Computed values

| compound | symmetry | theory | ΔH_f [eV/atom] |
|---|---|---|---|
| AuSi2Sb2 | C2/c | PBEsol | 0.12 |
| AuZn₄Al₅ | Cm, #8 | PET-OMat-S (machine-learned potential) | 0.00 |